Computed values

The (101̄0) surface plane of Ag₃Te in P6₃/mmc (d_slab = 10.7 Å) was studied in optB86b-vdW, where its calculated bandgap equals 0.00 eV.
The (10-10) surface of IrGa2 in P-62m (6.1 Å film) was studied in GAM, where its calculated bandgap equals 0.00 eV.
The (112̄0) surface plane of AlInPt₂Mg₄ in P6̄m2 (d_slab = 11.2 Å) was studied in HSEsol, where its calculated bandgap equals 0.00 eV.
InAl2Ga3Se5S in Cm was studied in HSE06+D3(BJ), where its calculated bandgap equals 1.94 eV.
Within HSE06, ordered Cd₀.₂₅Zn₀.₇₅Te in Cm is found to have a calculated bandgap of 1.87 eV.
The (110) surface plane of ordered Mg₀.₅Hg₀.₅Te in I4̄2d (d_slab = 11.4 Å) was studied in HSE06, where its calculated bandgap equals 2.08 eV.
Within HSE06, a (112̄0) slab of NiLaSi₂ (roughly 8 angstroms thick, using the ordered phase's crystallographic axes) is found to have a calculated bandgap of 0.00 eV.
InVF₃ in C2/m was studied in HSE06, where its calculated bandgap equals 0.00 eV.
The (010) surface plane of CsAsH in C2/m (d_slab = 8.5 Å) was studied in HSE06, where its calculated bandgap equals 0.52 eV.
Within HSE06, the (100) surface plane of AgPdF₄ in C2/m (d_slab = 14.3 Å) is found to have a calculated bandgap of 0.00 eV.
Within HSE06, the (001) surface plane of AuSr₂ in Pnnm (d_slab = 6.7 Å) is found to have a calculated bandgap of 0.00 eV.
The (101̄0) surface plane of InPd₂Ce in P6₃/mmc (d_slab = 11.9 Å) was studied in PBEsol, where its calculated bandgap equals 0.00 eV. As measured, bulk InPd2Ce (P63/mmc) has a band gap of 0 eV (a metal, no gap).